DFT results

With PBE, we obtain for Sb on the Ge site (SbGe) in monoclinic ordered Sn₀.₂₅Ge₀.₅Si₀.₂₅O₂ in C2 (1 in every 4 substituted) a net magnetic moment of the simulation cell (spin only) of 1 μ_B and a highest spin moment of any atom of 0.183 μ_B.

With PBEsol+D3(BJ), we obtain for F on the O site (FO) in α-quartz silica in P3₂21 (1 in every 18 substituted) a net magnetic moment of the simulation cell (spin only) of 1 μ_B and a highest spin moment of any atom of 0.289 μ_B.

Calculations on a neutral Se antisite on the Ag site (SeAg) in chalcopyrite silver indium selenide (calculated in a cell of 32 atoms) with HSEsol yield a net magnetic moment of the simulation cell (spin only) of 1 μ_B and a highest spin moment of any atom of 0.362 μ_B.

With PBEsol, we obtain for Cl substituting for O (next to 4 Y) in Y3ScO6 in P3m1 (1 in 18) a net magnetic moment of the simulation cell (spin only) of 1 μ_B and a highest spin moment of any atom of 0.051 μ_B.

With HSE06, we obtain for a neutral O vacancy (VO) in monoclinic PdCrO₂ in C2/m (calculated in a cell of 32 atoms) a net magnetic moment of the simulation cell (spin only) of 0.188 μ_B and a highest spin moment of any atom of 2.349 μ_B.

With r2SCAN+D3(BJ)-ATM, we obtain for Ga substituting for Sn in SnF4 in I4/mmm (1 in 5) a net magnetic moment of the simulation cell (spin only) of 1 μ_B and a highest spin moment of any atom of 0.248 μ_B.

With PBEsol, we obtain for C on the N site (CN) (site 3 of 8) in monoclinic ordered Ge₀.₅Si₂.₅N₄ in Pm (1 in every 16 substituted) (remark: doubtful) a net magnetic moment of the simulation cell (spin only) of 1 μ_B.

Calculations on Bi on the Mg site (BiMg) in orthorhombic MgGaAlO₄ in Imma (1 in every 4 substituted) with PBE (remark: doubtful) yield a net magnetic moment of the simulation cell (spin only) of 0.451 μ_B and a highest spin moment of any atom of 0.145 μ_B.

With PBE, we obtain for C substituting for N (site 4 of 6) in InGa3Al2N6 in P3m1 (5.56% C) (remark: doubtful) a net magnetic moment of the simulation cell (spin only) of 0.115 μ_B and a highest spin moment of any atom of 0.031 μ_B.

Calculations on In substituting for W in WMoSe3Te in P3m1 (1 in 4) with PBE+D3(BJ) (remark: doubtful) yield a net magnetic moment of the simulation cell (spin only) of 0.358 μ_B and a highest spin moment of any atom of 0.050 μ_B.

Calculations on a neutral Bi antisite on the Fe site (BiFe) in rhombohedral bismuth ferrite (calculated in a cell of 30 atoms) with r2SCAN yield a net magnetic moment of the simulation cell (spin only) of 5 μ_B and a highest spin moment of any atom of 3.766 μ_B.

Calculations on Bi substituting for Se in K2CdSe2O6 in R-3m (1 in 8) with r2SCAN yield a net magnetic moment of the simulation cell (spin only) of 1 μ_B and a highest spin moment of any atom of 0.219 μ_B.

With r2SCAN, we obtain for a neutral O interstitial (Oᵢ) in tetragonal zinc chromite (ZnCr₂O₄) in I4₁/amd (calculated in a cell of 28 atoms) a net magnetic moment of the simulation cell (spin only) of 0.000 μ_B and a highest spin moment of any atom of 2.834 μ_B.

With r2SCAN, we obtain for B on the Si site (BSi) in monoclinic MgHfSi₂O₇ in C2 (1 in every 6 substituted) a net magnetic moment of the simulation cell (spin only) of 1 μ_B and a highest spin moment of any atom of 0.444 μ_B.

With r2SCAN, we obtain for Al on the Fe site (AlFe) in rhombohedral ScBi₂FeO₆ in R3 (1 in every 4 substituted) (remark: not the ground state) a net magnetic moment of the simulation cell (spin only) of 15 μ_B and a highest spin moment of any atom of 3.854 μ_B.

With RPBE, we obtain for Cl on the Se site (ClSe) in tetragonal germanium diselenide (GeSe₂) in I4̄2d (1 in every 16 substituted) a net magnetic moment of the simulation cell (spin only) of 1 μ_B and a highest spin moment of any atom of 0.117 μ_B.